DFT results

Formula; Space group; Functional; Result
monoclinic NbNi₂Rh₆; #12; DFT-r2SCAN; electronic DOS at the Fermi energy 1.12 per eV per atom
monoclinic Tl₃TeCl₇; #8; r2SCAN+rVV10; "hole DOS effective mass 3.8 m₀; Nv at 300 K 1.9e+20 cm^-3; E(VB) − E(VB−1) 0.01 eV"
orthorhombic La₂IrCuSn₄; #38; DFT-r2SCAN; electronic DOS at the Fermi energy 0.37 per eV per atom
hexagonal Ti₄GaPN₂; #187; DFT-r2SCAN; "400–700 nm absorption cross section per volume of a sphere in water in the small-particle limit 14 μm²/μm³; 700–1350 nm absorption cross section per volume of a sphere in water in the small-particle limit 5.1 μm²/μm³"